{"formula": "Si(100)-(2×1), with one OH and one H on each dimer, and every OH on the same side of the row", "case": "band of the symmetric C-H stretch of CH3 bonded to N (3 modes per cell) at the reacting site after the step O-H* + Hf(NEtMe)4 → O-Hf(NEtMe)3* + HNEtMe, 1.2 nm² cell", "xc": "DFT-PBEsol", "remark": "not checked against measurements; the product may have lower forms; rough, from few k-points", "absolute IR intensity A per cell (E ∥ surface, both directions summed) [km/mol]": 350}
{"formula": "bare α-quartz SiO2(0001), closed by siloxane bridges", "case": "band of the rock of CH3 bonded to C (mixed with the C-C stretch of CH3 bonded to C; N-C stretch of CH2 bonded to C and N; the 3rd highest in wavenumber of 4 such; 3 modes per cell) at the reacting site after the step Hf(NEtMe)4 → Hf(NEtMe)3* + NEtMe*, computational cell 1.4 nm² in area", "xc": "r²SCAN+rVV10", "remark": "not checked against measurements; the product may have lower forms", "IR band intensity per simulation cell (electric field along the surface normal) [km/mol]": 80}